With r2SCAN meta-GGA, we obtain for orthorhombic Sr2PdCuIn4 [Amm2] a L* of 78, a color coordinate a* of -1, a CIELAB b* (+ yellow, − blue) of -1 and a CIE 1976 a,b chroma of 1.
With r2SCAN meta-GGA, we obtain for hexagonal Pt9Cu3B5 [P-62m] a L* of 78, a color coordinate a* of 3, a CIELAB b* (+ yellow, − blue) of 8 and a CIE 1976 a,b chroma of 8.
With r2SCAN meta-GGA, we obtain for tetragonal IrCuSn4 [I4_1/amd] a L* of 84, a color coordinate a* of -2, a CIELAB b* (+ yellow, − blue) of 6 and a CIE 1976 a,b chroma of 6.
Calculations on cubic TiFeNiZn [F-43m] with r2SCAN meta-GGA yield a L* of 78, a color coordinate a* of 2, a CIELAB b* (+ yellow, − blue) of -4 and a CIE 1976 a,b chroma of 4.
Calculations on rhombohedral Sc2Hf3Zn2 [R3m] with r2SCAN meta-GGA yield a L* of 80, a color coordinate a* of -1, a CIELAB b* (+ yellow, − blue) of 1 and a CIE 1976 a,b chroma of 2.
With r2SCAN meta-GGA, we obtain for orthorhombic Nd2Zn5Sn [Cmcm] a L* of 76, a color coordinate a* of 2, a CIELAB b* (+ yellow, − blue) of -4 and a CIE 1976 a,b chroma of 4.
With r2SCAN meta-GGA, we obtain for CrMnIrGe [F-43m] a L* of 74, a color coordinate a* of 0.00, a CIELAB b* (+ yellow, − blue) of 0.00 and a CIE 1976 a,b chroma of 0.00.
Calculations on cubic ScRuRhAl [F-43m] with r2SCAN meta-GGA yield a L* of 73, a color coordinate a* of 5, a CIELAB b* (+ yellow, − blue) of 11 and a CIE 1976 a,b chroma of 12.
Calculations on cubic AuSb [Fm-3m] with r2SCAN meta-GGA yield a L* of 90, a color coordinate a* of 4, a CIELAB b* (+ yellow, − blue) of -5 and a CIE 1976 a,b chroma of 7.
Calculations on monoclinic Y2Pd2Ag3 [C2/m] with r2SCAN meta-GGA yield a L* of 74, a color coordinate a* of 4, a CIELAB b* (+ yellow, − blue) of 0.00 and a CIE 1976 a,b chroma of 4.
Calculations on tetragonal HfAu8 [I4/mmm] with r2SCAN meta-GGA yield a L* of 76, a color coordinate a* of 12, a CIELAB b* (+ yellow, − blue) of 8 and a CIE 1976 a,b chroma of 15.
Calculations on rhombohedral SrNbO3 [R-3c] with r2SCAN meta-GGA yield a L* of 61, a color coordinate a* of 50, a CIELAB b* (+ yellow, − blue) of 67 and a CIE 1976 a,b chroma of 84.
With r2SCAN meta-GGA, we obtain for tetragonal ScHfGe [P4/nmm] a L* of 77, a color coordinate a* of -2, a CIELAB b* (+ yellow, − blue) of -1 and a CIE 1976 a,b chroma of 2.
Calculations on MoFe2Ni [I-4m2] with r2SCAN meta-GGA yield a L* of 81, a color coordinate a* of 0.00, a CIELAB b* (+ yellow, − blue) of -4 and a CIE 1976 a,b chroma of 4.
With r2SCAN meta-GGA, we obtain for rhombohedral NiAlSi [R-3m] a L* of 67, a color coordinate a* of 3, a CIELAB b* (+ yellow, − blue) of -13 and a CIE 1976 a,b chroma of 13.
Calculations on trigonal V8Al4C3N [P-3m1] with r2SCAN meta-GGA yield a L* of 73, a color coordinate a* of -4, a CIELAB b* (+ yellow, − blue) of -4 and a CIE 1976 a,b chroma of 5.
Calculations on CuIn2Se4 [I-4] with r2SCAN+rVV10 yield a L* of 53, a color coordinate a* of -3, a CIELAB b* (+ yellow, − blue) of -14 and a CIE 1976 a,b chroma of 14.
With r2SCAN meta-GGA, we obtain for tetragonal SrIrZn3 [P4/nmm] a L* of 79, a color coordinate a* of -4, a CIELAB b* (+ yellow, − blue) of 6 and a CIE 1976 a,b chroma of 7.
With r2SCAN meta-GGA, we obtain for Zr6Zn23As [Fm-3m] a L* of 77, a color coordinate a* of 0.00, a CIELAB b* (+ yellow, − blue) of 1 and a CIE 1976 a,b chroma of 1.
Calculations on tetragonal Cu5ZnGa2 [I4/mmm] with r2SCAN meta-GGA yield a L* of 84, a color coordinate a* of 0.00, a CIELAB b* (+ yellow, − blue) of 0.00 and a CIE 1976 a,b chroma of 0.00.
Calculations on monoclinic FeCoP2 [P2_1/m] with r2SCAN meta-GGA yield a L* of 74, a color coordinate a* of -1, a CIELAB b* (+ yellow, − blue) of 6 and a CIE 1976 a,b chroma of 6.
With r2SCAN meta-GGA, we obtain for rhombohedral YMg2Pt4Al [R-3m] a L* of 85, a color coordinate a* of 1, a CIELAB b* (+ yellow, − blue) of 9 and a CIE 1976 a,b chroma of 9.
With r2SCAN meta-GGA, we obtain for Mg4AgAl [I422] a L* of 92, a color coordinate a* of 0.00, a CIELAB b* (+ yellow, − blue) of 1 and a CIE 1976 a,b chroma of 1.
With r2SCAN meta-GGA, we obtain for orthorhombic RhCu5Au6 [Immm] a L* of 85, a color coordinate a* of -1, a CIELAB b* (+ yellow, − blue) of 9 and a CIE 1976 a,b chroma of 9.